When an In atom (neighbours O at 2.05, 2.08, 2.12, 2.13 and 2.45 Å; nearest metal Ga at 3.03 Å; 4.11 Å from the defect) at an O vacancy (charge +1; the missing O was bonded to 1 In and 3 Zn; nearest metals Zn at 2.0 Å, In at 2.1 Å, Zn at 2.2 Å, Zn at 2.5 Å and Zn at 3.4 Å) in amorphous InGaZnO4 is calculated with r2SCAN (remark: not checked against measurements; a learned potential made the glass; it may ionize in a larger cell; this method's Ga and In couplings were 30 to 70% too small in two measured radicals; the isotropic part lacks core polarization; this form is never the stable one in HSE06), the isotropic hyperfine parameter a for In-115 is 134 MHz, the smallest-magnitude eigenvalue of the In-115 hyperfine matrix is 133 MHz, the ¹¹⁵In hyperfine coupling tensor principal component (intermediate in magnitude) is 133 MHz and the ¹¹⁵In HFCC (largest-magnitude principal component) is 137 MHz.

When the reaction Al(hfac)2* + Hhfac(g) → Al(hfac)3* + H* (on O) at a top Al atom (originally bonded to 3 O) on bare amorphous Al2O3 surface (1.11 nm² supercell) is calculated with rev-vdW-DF2//r2SCAN+rVV10 (remark: not checked against measurements; a state may be metastable; crowded by its periodic images; one patch of a glass that a learned potential made), the ΔE of ligand uptake is -1.19 eV.

We ran scalar-relativistic PBE0 on an isolated N⁰–Lu⁰ atom pair (lowest electronic state found, relative to the separated-atom limit) (remark: not checked against measurements) and found that its interaction energy at a separation of 0.2 Å is 7933.1 eV, its interaction energy at a separation of 0.25 Å is 4819.5 eV, its interaction energy at a separation of 0.3 Å is 3131.7 eV, its interaction energy at a separation of 0.35 Å is 2103.9 eV, its interaction energy at a separation of 0.4 Å is 1447.6 eV and its interaction energy at a separation of 0.45 Å is 1022.6 eV.

We ran r2SCAN-D4//ωB97X-D3(BJ) on gaseous BHMe (name: hydrido(methyl)boron) (remark: not checked against measurements) and found that its vertical IP is 8.17 eV, its adiabatic electron affinity (EA_a) is -0.18 eV and its vertical electron detachment energy of the anion is 0.08 eV.

We ran HSE06 on r2SCAN+rVV10 geometries on sphalerite-structure AlN:(Ca,V) with 4.17 at.% Ca and 2.08 at.% V relative to all cations (fully relaxed Al45Ca2VN48 supercell, one special quasi-random structure) (remark: not checked against measurements) and found that its total energy relative to the wurtzite structure is 69.4 meV per formula unit.

We ran PBEsol ΔSCF on r2SCAN+rVV10 geometries on a Hf atom (bonded to 4 Cl, and to 2 O of the surface) of intact adsorbed HfCl4 on hydroxylated monoclinic ZrO2(-111) surface (4.5 bridging OH/nm²) (surface concentration Γ = 0.75 nm⁻²) (remark: its lab check passed, but had no case like this; its calibration, in a metal, may not carry over; a bond of the surface opens; less sure for a transition metal in a compound) and found that its Hf 4f7/2 binding energy (referenced to the vacuum level of the adsorbate-free surface, calibrated to one measured line) is 21.34 eV.

We ran r2SCAN on elemental ruthenium (Fm-3m) (under [111] uniaxial tensile stress) (remark: past the first instability in r2SCAN) and found that its ε_trans (⊥ load, ⊥ [1-10]) at ε_axial = +5% is -0.8 %, its ε_trans (⊥ load, ⊥ [1-10]) at ε_axial = +7.5% is -1.1 %, its ε_trans (⊥ load, ⊥ [1-10]) at ε_axial = +10% is -1.4 %, its ε_trans (⊥ load, ⊥ [1-10]) at ε_axial = +12.5% is -1.7 %, its ε_trans (⊥ load, ⊥ [1-10]) at ε_axial = +15% is -2.0 % and its ε_trans (⊥ load, ⊥ [1-10]) at ε_axial = +17.5% is -2.3 %.

We ran HSE06 on wurtzite-structure Ga0.75Sc0.25N with 4.17% of its cation sites occupied by La (no applied stress, one SQS realization with cell contents Ga34Sc12La2N48, uniformly poled (one domain)) (remark: the same calculation in r2SCAN+rVV10 missed its lab check) and found that its d33 is 9.9 pm/V, its d31 is -3.9 pm/V, its d15 is -3.9 pm/V and its effective d33,f of a film clamped by its substrate, along c is 6.29 pm/V.